| crystal | space group | case | theory | remark | surface energy [J/m²] |
|---|---|---|---|---|---|
| rutile VO2 | - | (001) facet, 5.7 Å thick film | DFT-PBE | - | 0.95 |
| FeV | No. 221 | (110) facet, 12.2 Å thick film | PET-OMat-S (machine-learned potential) | - | 2.39 |
| NbLaBa2O6 | No. 12 | (010) facet, 9.2 Å thick film | PW91 | doubtful: it includes the strain energy of another functional's geometry | 1.04 |
| Cu3Au-type CdPt3 | - | (111) facet, 6.9 Å thick film | DFT-PBEsol | - | 1.49 |
| MgCaTe2 | No. 156 | (11-20) facet, 11.8 Å thick film | PET-OMAD-S (machine-learned potential) | - | 0.28 |
| Ga3Zr | No. 139 | (100) facet, 3.9 Å thick film | DFT-PBEsol | doubtful: it includes the strain energy of another functional's geometry | 1.60 |
| wurtzite AlAs | No. 186 | (10-10) facet, 6.9 Å thick film | RPBE | doubtful: it includes the strain energy of another functional's geometry | 0.51 |
| B3 AlSb | - | (110) facet, 4.4 Å thick film | DFT-PBEsol | - | 0.54 |
| Ta2CoO6 | No. 136 | (001) facet, 18.0 Å thick film | PET-OMat-S (machine-learned potential) | - | 1.88 |
| AlV2C MAX phase | - | (11-20) facet, 4.3 Å thick film | DFT-r2SCAN | doubtful: it includes the strain energy of another functional's geometry | 2.80 |
| ZnCo | No. 191 | (10-10) facet, 15.5 Å thick film | revPBE | doubtful: it includes the strain energy of another functional's geometry | 1.46 |
| GaCsS2-mC16 | - | (001) facet, 8.3 Å thick film | DFT-PBEsol | doubtful: it includes the strain energy of another functional's geometry | 0.45 |
| Re4KRbAs4 | No. 12 | (010) facet, 4.0 Å thick film | DFT (LDA) | - | 1.37 |
| Ru2NbTi | No. 123 | (110) facet, 6.5 Å thick film | MACE-MPA-0 (machine-learned potential) | - | 2.23 |
| Al4CuRh | No. 97 | (100) facet, 6.0 Å thick film | DFT-PBEsol | doubtful | 1.73 |
| Ga5NP3As | No. 44 | (100) facet, 3.8 Å thick film | DFT-r2SCAN | - | 0.63 |
| ZnLi2Si3 | No. 156 | (11-20) facet, 4.1 Å thick film | DFT-PBEsol | doubtful: it includes the strain energy of another functional's geometry | 0.97 |
| PbMg | No. 51 | (100) facet, 8.0 Å thick film | PET-MAD-S 1.6 (machine-learned potential) | doubtful | 0.37 |
| GeSiO4 | C2221 | (110) surface, 5.0 Å film | DFT-PBE | doubtful: it includes the strain energy of another functional's geometry | 0.58 |
| Ru3W | No. 194 | (0001) facet, 4.3 Å thick film | DFT-PBEsol | - | 2.78 |
| Mo4Ag | Fmmm | (010) surface, 8.8 Å film | PET-OMat-S (machine-learned potential) | - | 2.12 |
| GeTiO4 | Cmmm | (100) surface, 12.8 Å film | SevenNet-0 (machine-learned potential) | - | 0.46 |
| VGeSi | F222 | (110) surface, 8.2 Å film | DFT-PBEsol | doubtful: it includes the strain energy of another functional's geometry | 2.20 |
| orthorhombic NiTiSi | - | (001) facet, 14.1 Å thick film | SevenNet-0 (machine-learned potential) | - | 2.03 |